formula	case	functional	remark	saddle-point energy with respect to the gaseous reactant [eV]
reaction Cu(iPr-amd)* → Cu(CH3CH(CH2)NC(CH3)NCH(CH3)CH3)* + H* on Al-terminated θ-CuAl2(001) precovered with 21.9 Cu per nm²	1.83 nm² cell, iPr-amd: N,N'-diisopropylacetamidinate	optB88-vdW//rev-vdW-DF2	the same calculation in rev-vdW-DF2 missed its lab check on clean surfaces' barriers; the surface itself rearranges; counts from the reactant's rearranged layer; the top may be too high, as its layer is in a higher form than the reactant's; the layer is metastable	-3.12
loss of one H atom from adsorbed Si3H8 to the Co/Si-terminated CoSi2(110) surface, leaving SiH3SiHSiH3* and H*	-	optB88-vdW//rev-vdW-DF2	the same calculation in rev-vdW-DF2 missed its lab check; a lower path, on which other bonds change too, may exist; it probably has a faster way to split; only an estimate, as no saddle converged; a reactant or product has no intact minimum	-0.37
Ru(acac)3* → Ru(CH3C(O)CHC(CH2)O)(acac)2* + H* on Ru(0001)	acac: acetylacetonate	r²SCAN+rVV10//rev-vdW-DF2	the same calculation in rev-vdW-DF2 missed its lab check	-3.75
H2O* → OH* + H* on Mo(110) precovered with 10.7 O/nm²	in-plane cell area 1.12 nm²	r²SCAN+rVV10//rev-vdW-DF2	the same calculation in rev-vdW-DF2 missed its lab check on clean surfaces' barriers; the layer has a lower arrangement that the search missed; counts from the reactant's rearranged layer; any barrier to entering the layer is left out	-0.14
the reaction Ti(CH3)2Cp2* → Ti(cyclo[CCHCHCHCH])(CH3)2(Cp)* + H* on Si-terminated C54-TiSi2(111) precovered with 17.6 Ti per nm²	1.82 nm² cell	rev-vdW-DF2	this method missed its lab check on clean surfaces' barriers; the program warned about an electronic state; the barrier may be too low, as DFT didn't follow the whole path	-2.78
elementary step SiHCl3* → SiCl3* + H* on the Si-terminated (011) surface of PtSi (axes b < a < c)	-	RPBE//rev-vdW-DF2	-	0.57
reaction CoCp(CO)2* → Co(cyclo[CCHCHCHCH])(CO)2* + H* on Al/Co-terminated CoAl(110)	-	RPBE//rev-vdW-DF2	it probably has a faster way to split	-0.66
loss of one H from BH2OC(CH3)(CHC(CH3)(O))* to form BHOC(CH3)(CHC(CH3)(O))* and H* on cobalt (0001)	-	RPBE//rev-vdW-DF2	-	0.84
the reaction C2H2* → 2 CH* on Rh(111) precovered with 6.0 CO per nm²	1.01 nm² cell	RPBE//rev-vdW-DF2	any barrier to entering the layer is left out	-1.24
reaction N2H4* → 2 NH2* on Ir(111) precovered with 1.2 (MeCp) per nm²	in-plane cell area 1.61 nm²	rev-vdW-DF2	this method missed its lab check on clean surfaces' barriers; any barrier to entering the layer is left out	-1.13
SiO_ads → O_ads + Si_ads on tetragonal-phase MoSi2(112), Si-terminated	-	RPBE//rev-vdW-DF2	-	-1.02
reaction Al(CH3CH(CH2)CH3)3* → Al(CH3CH(CH2)CH3)2* + CH3CH(CH2)CH3* on Al/Ni-terminated NiAl(110) precovered with 1.8 (Cp) per nm²	in-plane cell area 1.64 nm²	r²SCAN+rVV10//rev-vdW-DF2	the same calculation in rev-vdW-DF2 missed its lab check on clean surfaces' barriers; the saddle has no imaginary mode on a rigid slab; getting through the layer probably has a higher barrier	-0.60
surface reaction SiCl3N(C(CH3)(NCH3))(CH3)(ads) → SiCl2N(C(CH3)(NCH3))(CH3)(ads) + Cl(ads) on IrSi(011) with Si termination (lattice parameters b < a < c)	-	r²SCAN+rVV10//rev-vdW-DF2	the same calculation in rev-vdW-DF2 missed its lab check; DFT didn't follow the whole path	-1.16
elementary step CH2NH* + * → CHNH* + H* on TaSi2(10-12) with Si termination	-	rev-vdW-DF2	this method missed its lab check	-1.23
the reaction SiBr2I2* → SiBrI2* + Br* on Si-terminated TiSi(210) (axes b < c < a)	-	optB88-vdW//rev-vdW-DF2	the same calculation in rev-vdW-DF2 missed its lab check; an earlier saddle may be higher; it probably has a faster way to split; the saddle is mainly another motion than the bond's breaking	-2.18
loss of one H from SiH3OC(CH3)(CHC(CH3)(O))* to form SiH2OC(CH3)(CHC(CH3)(O))* and H* on copper (111)	-	rev-vdW-DF2	this method missed its lab check; it probably has a faster way to split	-0.68
loss of one H atom from adsorbed AlH2(CH3) to the Al/Ir-terminated IrAl(110) surface, leaving AlH(CH3)* and H*	-	r²SCAN+rVV10//rev-vdW-DF2	the same calculation in rev-vdW-DF2 missed its lab check	-4.27